Simulation summary

| compound | system | method | effective coordination number of Hf | mean Hf bond length [Å] | effective coordination number of Zr | mean Zr bond length [Å] | effective coordination number of O | mean O bond length [Å] |
|---|---|---|---|---|---|---|---|---|
| substoichiometric antipolar Pbca Hf₀.₅Zr₀.₅O₂ missing 3.12% of its oxygen atoms, with the vacancies uncompensated | clamped to the polar phase's (111) plane at 0% biaxial strain, in its own lowest orientation, one quasi-random Hf16Zr16O62 cell | r²SCAN+rVV10 | 6.8 | 2.135 | 6.4 | 2.144 | 3.4 | 2.138 |
| antipolar orthorhombic (Pbca) Hf0.5Zr0.5O2 with N on 3.12% of the anion sites and compensating vacancies on 1.56% of the O sites | clamped to the polar phase's (001) plane at 0% biaxial strain, in its own lowest orientation, one quasi-random Hf16Zr16O61N2 cell | r²SCAN+rVV10 | 6.7 | 2.136 | 6.8 | 2.152 | 3.4 | 2.143 |